With WC, we obtain for InFe₂Ti [P4/mmm] (remark: doubtful) a density of states within about 0.2 eV of the Fermi energy of 0.931 states/eV per atom, a Fermi-surface average of v_F of 1.791 10⁵ m/s, a spin polarization near the Fermi level of -67.63 % and a highest spin moment of any atom of 0.881 Bohr magnetons.

Calculations on GaNi₄Ge₃ [R3] with DFT-r2SCAN yield a density of states within about 0.2 eV of the Fermi energy of 0.445 states/eV per atom.

With DFT-r2SCAN, we obtain for Au₂Nb [P6/mmm] (-3% equibiaxial strain in (112̄0)) a density of states within about 0.2 eV of the Fermi energy of 0.287 states/eV per atom, a strain energy of 40.33 meV atom⁻¹ and a mean in-plane normal stress in the tension-positive convention of -13.43 GPa.

Calculations on LiPtPd2 [P4/mmm] (on the lattice of MgPtPd2) with DFT-PBEsol yield a density of states within about 0.2 eV of the Fermi energy of 0.866 states/eV per atom, a Fermi-surface average of v_F of 3.531 10⁵ m/s, a shear modulus (VRH average) of 49.88 GPa, an E_VRH of 130.6 GPa, an elastic stiffness c11 of 154.5 GPa and an elastic stiffness c12 of 80.08 GPa.

Calculations on SnZrMoSe6 [P3m1] with MGGAC yield a density of states within about 0.2 eV of the Fermi energy of 0.236 states/eV per atom.

Calculations on In₅CN₄ [I4/m] (+2.25% equibiaxial strain in (110)) with DFT-PBEsol yield a density of states within about 0.2 eV of the Fermi energy of 0.462 states/eV per atom, a strain energy of 10.94 meV atom⁻¹ and a mean in-plane normal stress in the tension-positive convention of 6.129 GPa.

Calculations on NiRh₃ [P6₃/mmc] (at p = 8 GPa) with SCAN yield a density of states within about 0.2 eV of the Fermi energy of 0.965 states/eV per atom, a spin polarization near the Fermi level of -30.77 % and a highest spin moment of any atom of 1.007 Bohr magnetons.

Calculations on RuMoNb₆ [I4/mmm] (shear strain of +3.6% between the [110] and [001] directions) with r2SCAN+rVV10 yield a density of states within about 0.2 eV of the Fermi energy of 0.627 states/eV per atom.

Calculations on CuCo₂Hf₄ [R3̄m] with SCAN yield a density of states within about 0.2 eV of the Fermi energy of 0.919 states/eV per atom.

With DFT (LDA), we obtain for IrW [Cmmm] (shear strain of +3% between the [001] and [100] directions) a density of states within about 0.2 eV of the Fermi energy of 0.737 states/eV per atom and a Fermi-surface average of v_F of 4.095 10⁵ m/s.

Calculations on W₅Se₂ [I4/mmm] with LDA (VWN) yield a density of states within about 0.2 eV of the Fermi energy of 0.560 states/eV per atom.

With TM, we obtain for Bi₃Se₄ [R3̄m] (ε = +2% along [0001], all other strain components zero) a density of states within about 0.2 eV of the Fermi energy of 0.367 states/eV per atom.